Gd1 Se4 U1 (No. 44) was studied in DFT (r2SCAN) (remark: not an altermagnet), where its maximum spin polarization of the current over all directions equals 0.00 %, its maximum altermagnetic spin splitting equals 0.00 eV and its average altermagnetic (AM) splitting of opposite-spin bands equals 0.000 eV.

Th2Zn17-type Sm2Fe15Al2 (R-3m) was studied in DFT (r2SCAN) (remark: not an altermagnet), where its maximum spin polarization of the current over all directions equals 0.00 %, its maximum altermagnetic spin splitting equals 0.00 eV and its average altermagnetic (AM) splitting of opposite-spin bands equals 0.000 eV.

vanadium monoxide (VO) (No. 59) was studied in r²SCAN+U (remark: not an altermagnet), where its maximum spin polarization of the current over all directions equals 0.00 %, its maximum altermagnetic spin splitting equals 0.00 eV and its average altermagnetic (AM) splitting of opposite-spin bands equals 0.000 eV.

Within DFT (r2SCAN), MnNi6Al (Fm-3m) (remark: not an altermagnet) is found to have a maximum spin polarization of the current over all directions of 0.00 %, a maximum altermagnetic spin splitting of 0.00 eV and an average altermagnetic (AM) splitting of opposite-spin bands of 0.000 eV.